r2SCAN on HSE06 geometries run on zinc blende SiGe, C in an interstitial position (C_i), an ordered alloy, charge -1, spin 1/2, about Cs symmetry, nucleus: Ge with 1 C at 1.88 Å and 2 Si at 2.32 Å, with the most spin (remark: the isotropic part lacks core polarization) finished: isotropic ⁷³Ge hyperfine coupling a = -48.5 MHz, axial ⁷³Ge hyperfine coupling b (A∥ = a + 2b) = -21.6 MHz